| Crystal | Space group | Method | Remark | Total magnetic moment per atom [μB per atom] |
|---|---|---|---|---|
| TmAg4Al | P63mc | DFT-r2SCAN | 4f moments left out | 0.00 |